Calculated properties

crystal, symmetry, theory, result, experimental value
AcRuGa2, P2_1/m, DFT-r2SCAN, density 8.77 g/cm³; energy above competing phases 38 meV/atom; cohesive energy 4.41 eV/atom; states at Fermi level 0.67 per eV per atom, -
SmNi4Sn, F-43m, DFT-r2SCAN, density 9.54 g/cm³; energy above competing phases 75 meV/atom; states at Fermi level 0.88 per eV per atom, -
Cs2Pd4In3, P-3m1, DFT (LDA), density 6.82 g/cm³; states at Fermi level 0.49 per eV per atom, -
NbAsSe2, R-3m, DFT-r2SCAN, density 5.59 g/cm³; energy above competing phases 0 meV/atom; cohesive energy 4.34 eV/atom; states at Fermi level 0.33 per eV per atom, -
ZrRhP, Pnma, DFT-r2SCAN, density 8.15 g/cm³; cohesive energy 6.23 eV/atom; states at Fermi level 0.077 per eV per atom, -
A15 Mo3Al, -, DFT-r2SCAN, density 8.64 g/cm³; energy above competing phases -128 meV/atom; cohesive energy 5.38 eV/atom; states at Fermi level 0.43 per eV per atom, density = 8.2 g/cm³
NaCl-type yttrium monosulfide, -, DFT-r2SCAN, density 4.76 g/cm³; cohesive energy 5.80 eV/atom; states at Fermi level 0.45 per eV per atom, density = 4.92 g/cm³ (cubic)
KCu4AsS4, P21, DFT-r2SCAN, density 4.26 g/cm³; energy above competing phases 21 meV/atom; cohesive energy 3.58 eV/atom, -